At the PBE0-D3(BJ)//ωB97X-D3(BJ) level, the gas-phase dissociative electron attachment e⁻ + TeMeBr → TeMe + Br⁻ (remark: not checked against measurements) shows a reaction threshold energy from thermochemistry at 0 K of -1.05 eV.
At the B2GP-PLYP-D3(BJ)//ωB97X-D3(BJ) level, the VO$_2$⁺ + F + 2e⁻ channel in electron ionization of gaseous VO$_2$F (remark: not checked against measurements) shows a reaction threshold energy from thermochemistry at 0 K of 13.89 eV.
According to PBE0-D3(BJ)//ωB97X-D3(BJ), the gas-phase dissociative ionization e⁻ + NMe2Pr → CH2NMe2⁺ + C2H5 + 2 e⁻ (parent molecule: N,N-dimethylpropylamine) has a reaction threshold energy from thermochemistry at 0 K of 8.82 eV.
At the ωB97M-V//ωB97X-D3(BJ) level, the gas-phase dissociative electron attachment e⁻ + RhCp(CO)2 → Rh(CO)2⁻ + Cp (remark: not checked against measurements) shows a reaction threshold energy from thermochemistry at 0 K of 1.92 eV.
According to r2SCAN-D4//ωB97X-D3(BJ), the gas-phase ion-pair formation e⁻ + SiH2(NHtBu)2 → SiH2(NHtBu)⁻ + NHtBu⁺ (rearranged) + e⁻ (remark: not checked against measurements) has a reaction threshold energy from thermochemistry at 0 K of 8.03 eV.
According to ωB97M-V//ωB97X-D3(BJ), the gas-phase DEA channel MoF$_5$(SH) + e⁻ → MoF$_5$⁻ + SH (remark: not checked against measurements; far from the other functionals) has a reaction threshold energy from thermochemistry at 0 K of -2.32 eV.
According to r2SCAN-D4//ωB97X-D3(BJ), the gas-phase dissociative electron attachment e⁻ + BrF → Br⁻ + F (remark: not checked against measurements) has a reaction threshold energy from thermochemistry at 0 K of -0.79 eV.
According to r2SCAN-D4//ωB97X-D3(BJ), the gas-phase dissociative electron attachment e⁻ + GaMe2(nPr) → GaMe(nPr)⁻ + CH3 (remark: not checked against measurements) has a reaction threshold energy from thermochemistry at 0 K of 2.03 eV.
According to B2GP-PLYP-D3(BJ)//ωB97X-D3(BJ), the ZrFCl⁻ + F dissociation channel of electron attachment to an isolated ZrF$_2$Cl molecule (remark: not checked against measurements; a ground state's spin is unsure) has a reaction threshold energy from thermochemistry at 0 K of 5.59 eV.
According to CCSD(T)//ωB97X-D3(BJ), the reaction TaCl$_3$(NH$_2$)(g) + e⁻ → TaCl$_3$(g) + NH$_2$⁻(g) (remark: not checked against measurements; a ground state's spin is unsure) has a reaction threshold energy from thermochemistry at 0 K of 3.28 eV.
According to CCSD(T)//ωB97X-D3(BJ), the formation of the GaCl(OH)⁺/Cl⁻ ion pair in electron collisions with free GaCl$_2$(OH) molecules (remark: not checked against measurements) has a reaction threshold energy from thermochemistry at 0 K of 8.67 eV.
At the PBE0-D3(BJ)//ωB97X-D3(BJ) level, the dissociation of an isolated GaHI molecule into GaI and H⁻ upon capture of a free electron (remark: not checked against measurements) shows a reaction threshold energy from thermochemistry at 0 K of 0.47 eV.